{"formula": "Ba2SnAsP", "sg": "P21/m, No. 11", "xc": "r2SCAN+rVV10", "shear modulus G [GPa]": 12.1, "elastic modulus (E) [GPa]": 32.6, "Poisson's ratio (μ)": 0.35, "density [g cm⁻³]": 5.12, "bulk modulus of elasticity [GPa]": 33.8, "universal anisotropy index A^U": 2.8}
{"formula": "intermetallic Ca2IrPdSn4", "sg": "Amm2, No. 38", "xc": "r2SCAN", "shear modulus G [GPa]": 34.3, "elastic modulus (E) [GPa]": 88.8, "Poisson's ratio (μ)": 0.29, "density [g cm⁻³]": 7.81, "bulk modulus of elasticity [GPa]": 69.7, "universal anisotropy index A^U": 1.1}
{"formula": "Y2Cu3AgGa4", "sg": "P-4m2", "xc": "r2SCAN", "shear modulus G [GPa]": 37.0, "elastic modulus (E) [GPa]": 98.9, "Poisson's ratio (μ)": 0.34, "density [g cm⁻³]": 7.19, "bulk modulus of elasticity [GPa]": 100, "universal anisotropy index A^U": 1.1}
{"formula": "intermetallic Mg6GaSn2", "sg": "Immm, No. 71", "xc": "r2SCAN", "shear modulus G [GPa]": 30.3, "elastic modulus (E) [GPa]": 74.4, "Poisson's ratio (μ)": 0.23, "density [g cm⁻³]": 3.39, "bulk modulus of elasticity [GPa]": 45.7, "universal anisotropy index A^U": 0.09}
{"formula": "Zr5MoRh4", "sg": "P4/mmm", "xc": "r2SCAN", "shear modulus G [GPa]": 44.0, "elastic modulus (E) [GPa]": 122, "Poisson's ratio (μ)": 0.38, "density [g cm⁻³]": 8.98, "bulk modulus of elasticity [GPa]": 170, "universal anisotropy index A^U": 0.44}
{"formula": "potassium μ-oxo-bis(pentachlororuthenate(IV))", "sg": "I4/mmm, No. 139", "xc": "r2SCAN+rVV10", "shear modulus G [GPa]": 12.0, "elastic modulus (E) [GPa]": 30.2, "Poisson's ratio (μ)": 0.26, "density [g cm⁻³]": 2.89, "bulk modulus of elasticity [GPa]": 20.7, "universal anisotropy index A^U": 0.21}
{"formula": "K2PO3F", "sg": "Pnma", "xc": "r2SCAN", "shear modulus G [GPa]": 15.0, "elastic modulus (E) [GPa]": 38.9, "Poisson's ratio (μ)": 0.30, "density [g cm⁻³]": 2.59, "bulk modulus of elasticity [GPa]": 32.3, "universal anisotropy index A^U": 0.55}
{"formula": "intermetallic Nb2CoIr9", "sg": "P4/mmm, No. 123", "xc": "r2SCAN", "shear modulus G [GPa]": 193, "elastic modulus (E) [GPa]": 485, "Poisson's ratio (μ)": 0.25, "density [g cm⁻³]": 18.9, "bulk modulus of elasticity [GPa]": 327, "universal anisotropy index A^U": 0.37}
{"formula": "La2Ir3CuP4 (lanthanum iridium copper phosphide)", "sg": "P-4m2, No. 115", "xc": "r2SCAN", "shear modulus G [GPa]": 68.5, "elastic modulus (E) [GPa]": 180, "Poisson's ratio (μ)": 0.32, "density [g cm⁻³]": 10.1, "bulk modulus of elasticity [GPa]": 162, "universal anisotropy index A^U": 0.12}
{"formula": "gallium tantalate", "sg": "I41md, No. 109", "xc": "r2SCAN", "shear modulus G [GPa]": 109, "elastic modulus (E) [GPa]": 283, "Poisson's ratio (μ)": 0.30, "density [g cm⁻³]": 8.03, "bulk modulus of elasticity [GPa]": 231, "universal anisotropy index A^U": 0.99}
{"formula": "Hf3SnC (hafnium tin carbide)", "sg": "Cmcm, No. 63", "xc": "r2SCAN", "shear modulus G [GPa]": 83.1, "elastic modulus (E) [GPa]": 209, "Poisson's ratio (μ)": 0.26, "density [g cm⁻³]": 12.2, "bulk modulus of elasticity [GPa]": 140, "universal anisotropy index A^U": 0.77}
{"formula": "intermetallic LaZr2Ag", "sg": "P4mm, No. 99", "xc": "r2SCAN", "shear modulus G [GPa]": 31.7, "elastic modulus (E) [GPa]": 82.6, "Poisson's ratio (μ)": 0.30, "density [g cm⁻³]": 7.13, "bulk modulus of elasticity [GPa]": 69.5, "universal anisotropy index A^U": 0.79}
{"formula": "BiRuF6 (bismuth ruthenium fluoride)", "sg": "R-3, No. 148", "xc": "r2SCAN", "shear modulus G [GPa]": 14.7, "elastic modulus (E) [GPa]": 36.0, "Poisson's ratio (μ)": 0.23, "density [g cm⁻³]": 5.83, "bulk modulus of elasticity [GPa]": 19.3, "universal anisotropy index A^U": 6.7}
{"formula": "RhPSe", "sg": "Pca21, No. 29", "experiment": "RhPSe (pyrite-type derivative): density = 7.26 g/cm³ (298 K, ordered, X-ray density)", "xc": "r2SCAN", "shear modulus G [GPa]": 101, "elastic modulus (E) [GPa]": 249, "Poisson's ratio (μ)": 0.23, "density [g cm⁻³]": 7.13, "bulk modulus of elasticity [GPa]": 154, "universal anisotropy index A^U": 0.29}
{"formula": "Sc5PdCu4", "sg": "P4/mmm", "xc": "r2SCAN", "shear modulus G [GPa]": 43.6, "elastic modulus (E) [GPa]": 114, "Poisson's ratio (μ)": 0.31, "density [g cm⁻³]": 5.67, "bulk modulus of elasticity [GPa]": 101, "universal anisotropy index A^U": 0.13}
{"formula": "intermetallic In3GaBi", "sg": "P21/m, No. 11", "xc": "r2SCAN+rVV10", "shear modulus G [GPa]": 7.1, "elastic modulus (E) [GPa]": 20.1, "Poisson's ratio (μ)": 0.41, "density [g cm⁻³]": 7.80, "bulk modulus of elasticity [GPa]": 38.3, "universal anisotropy index A^U": 14}